We ran DFT (PBEsol) on Al$_{2}$Si$_{2}$S$_{5}$O in #8 and found that its formation energy per atom is -1.08 eV/atom.
When La$_{2}$Ir$_{5}$Ni$_{5}$ in #47 is calculated with DFT (r2SCAN), the formation energy per atom is -0.43 eV/atom.
When Fe$_{4}$Pt$_{2}$Pd$_{5}$Ni$_{5}$ in #8 is calculated with DFT (r2SCAN) (remark: doubtful: it includes the strain energy of another functional's geometry), the formation energy per atom is -0.16 eV/atom.
We ran r²SCAN+rVV10 on Zr3Ni4Ge2Si2 in Immm and found that its formation energy per atom is -0.89 eV/atom.
When Ti$_{2}$Se in #12 is calculated with hybrid DFT (HSE06) (remark: doubtful: it includes the strain energy of another functional's geometry), the formation energy per atom is -0.89 eV/atom.
When Sn$_{2}$Ge$_{2}$RuP$_{4}$ in #1 is calculated with WC (remark: doubtful: it includes the strain energy of another functional's geometry), the formation energy per atom is -0.19 eV/atom.
When β-Y$_{2}$Si$_{2}$O$_{7}$ in #12 is calculated with DFT (r2SCAN), the formation energy per atom is -3.56 eV/atom.
When Mg$_{8}$N$_{4}$H$_{3}$F in #166 is calculated with optB88-vdW (remark: doubtful: it includes the strain energy of another functional's geometry), the formation energy per atom is -1.14 eV/atom.
When Zr$_{2}$Sn$_{3}$MoSe$_{12}$ in #149 is calculated with hybrid DFT (HSE06) (remark: doubtful: it includes the strain energy of another functional's geometry), the formation energy per atom is -0.67 eV/atom.
We ran r²SCAN-L on La$_{4}$YGa$_{5}$ in #123 (remark: doubtful: it includes the strain energy of another functional's geometry) and found that its formation energy per atom is -0.61 eV/atom.
We ran DFT (r2SCAN) on FeCuPt$_{3}$Pd$_{4}$ in #42 and found that its formation energy per atom is -0.16 eV/atom.
When HfZr$_{2}$S$_{5}$Te in #1 is calculated with PET-OMat-S+D3(BJ) (machine-learned potential), the formation energy per atom is -1.53 eV/atom.
When Sc$_{2}$Fe$_{4}$SiGeC$_{2}$ in #38 is calculated with SevenNet-l3i5 (machine-learned potential), the formation energy per atom is -0.50 eV/atom.
When Nb$_{2}$RuSi$_{2}$ in #127 is calculated with DFT (r2SCAN), the formation energy per atom is -0.66 eV/atom.
When trigonal silver fulminate (AgNCO) in #148 is calculated with r²SCAN+D4 (remark: doubtful: it includes the strain energy of another functional's geometry), the formation energy per atom is 0.34 eV/atom.
When Ti$_{3}$Cu$_{2}$Al$_{4}$ in #12 is calculated with AM05 (remark: doubtful: it includes the strain energy of another functional's geometry), the formation energy per atom is -0.35 eV/atom.
We ran GAM on WMo$_{3}$P$_{6}$As$_{2}$ in #8 and found that its formation energy per atom is -0.12 eV/atom.
When Y$_{2}$TaNbO$_{8}$ in #5 is calculated with SevenNet-0 (machine-learned potential), the formation energy per atom is -3.21 eV/atom.
When LaCoNiGa5 in Imm2 is calculated with SOGGA, the formation energy per atom is -0.55 eV/atom.
When ZrTi3Te12 in Cm is calculated with DFT (r2SCAN) (remark: doubtful: it includes the strain energy of another functional's geometry), the formation energy per atom is -0.62 eV/atom.
When a two-dimensional crystal of V$_{3}$S$_{2}$ in #139 (1 layer) is calculated with rVV10, the formation energy per atom is -0.69 eV/atom.
We ran DFT (r2SCAN) on GdNiPd$_{3}$In in #160 and found that its formation energy per atom is -0.60 eV/atom.
When TiVO$_{4}$ in #19 is calculated with hybrid DFT (HSE06) (remark: doubtful: it includes the strain energy of another functional's geometry), the formation energy per atom is -2.89 eV/atom.
When Zr$_{8}$CuNiGa$_{2}$ in #89 is calculated with PET-OMat-S (machine-learned potential), the formation energy per atom is -0.32 eV/atom.
We ran DFT (PBEsol) on NbMo$_{5}$Pt$_{2}$ in #115 and found that its formation energy per atom is -0.18 eV/atom.
When Li3Ca3Zn5Sn in Imm2 is calculated with DFT (r2SCAN), the formation energy per atom is -0.20 eV/atom.
When CdSiN$_{2}$ in #33 is calculated with r²SCAN+SOC (remark: doubtful: it includes the strain energy of another functional's geometry), the formation energy per atom is -0.73 eV/atom.
We ran r²SCAN+D3(BJ) on HfPt3Pd4 in Immm and found that its formation energy per atom is -0.59 eV/atom.
When Zn$_{4}$SnPbGe$_{2}$As$_{8}$ in #5 is calculated with PBEsol+D3, the formation energy per atom is -0.05 eV/atom.
When Li$_{10}$ZnAgCu$_{2}$ in #5 is calculated with DFT (r2SCAN), the formation energy per atom is -0.02 eV/atom.
When Ru5Pt3Al8 in Pm-3m is calculated with LAK, the formation energy per atom is -0.98 eV/atom.
When HfZrTiS6 in Cm is calculated with PET-OMat-S+D3(BJ) (machine-learned potential), the formation energy per atom is -1.58 eV/atom.